First-principles data

HSE06 on r2SCAN geometries predicts that AlSb (space group F-43m) doped with 5.4×10²⁰ cm⁻³ Ge occupying 3.12% of the Sb sublattice (periodic array of neutral dopants, at the undoped r2SCAN+rVV10 lattice, no spin-orbit coupling) (remark: not checked against measurements) has an EV − EF of 0.176 eV and an EC − EF of 1.867 eV.
r2SCAN with HSE06 band edges gives interstitial palladium in Y3Al5O12 garnet (remark: a lower state may be missing; less sure for a partly filled d or f shell; an unsure finite-size correction; the host's gap may be too narrow) a trap level Et − Ev (+3/+2) of 1.02 eV and a trap depth Ec − Et (+3/+2) of 5.23 eV.
transition-state theory on RPBE with r2SCAN+rVV10's prefactor predicts that an isolated Zr adatom at the A-type step (square microfacet) of Al(111) (remark: the same calculation in r2SCAN+rVV10 missed its lab check on barriers; the adatom is metastable, as it's lower once it enters or rearranges the surface; the prefactor is assumed, and may be tenfold off; only a scale, as the barrier is under 3 kT) has an exchange-mediated step-descent rate per path, 250 °C of 1.2e+11 s⁻¹ and an exchange-mediated step-descent rate per path, 400 °C of 2.2e+11 s⁻¹.
LAK on r2SCAN geometries gives an O atom (bonded to 2 Ga at 1.83 to 1.88 Å) in amorphous In-Ga-Zn oxide (In:Ga:Zn = 1:4:1) (defect-free, quenched sample 7) (remark: such values missed their lab check; a learned potential made the glass) a ¹⁷O quadrupolar coupling constant C_Q of 6.01 MHz.